NiAg (Pmma) was studied in PBEsol, where its volumetric mass density equals 10.25 g/cm^3, its mean nearest-neighbor separation equals 2.595 Å, its length of lattice vector a equals 4.364 Å, its lattice parameter b equals 2.685 Å, its c-axis length equals 4.607 Å and its mean bond length between the Ni site and its 12 nearest neighbours equals 2.665 Å.
Within optB88-vdW, CaSnTi2O6 (P4mm) is found to have a me* of 0.83 mₑ.
Within PBEsol, Mn3AsCl2Br (Pm) (-0.5% equibiaxial strain in (010)) is found to have a calculated energy band gap of 0.00 eV.
Within HLE16, CrRuP (Pnma) (+2.4% equibiaxial strain in (001)) is found to have a highest spin moment of any atom of 4.043 μB.
MgAgAlSe3 (Cc) was studied in HSE06, where its volumetric mass density equals 4.332 g/cm^3, its mean nearest-neighbor separation equals 2.446 Å, its length of lattice vector a equals 7.106 Å, its lattice parameter b equals 12.70 Å, its c-axis length equals 7.006 Å and its cell angle beta (conventional cell) equals 106.2 degrees.
Within rev-vdW-DF2, Ti6Fe2Co3Ir (I4mm) (-4.5% equibiaxial strain in (110)) is found to have a calculated energy band gap of 0.00 eV.
Within HSE06, Zr3Co8In (P3m1) (spin-unpolarized) is found to have an electronic density of states near the Fermi level (within about 0.4 eV) of 0.682 states/eV per atom.
Sr2AlNbO6 (Fm-3m) (+2.4% uniaxial strain along [111]) was studied in GLLB-SC (remark: doubtful: the result may have an error that comes from the set-up or the analysis), where its direction-averaged hole mass mh (harmonic mean) equals 1.441 mₑ.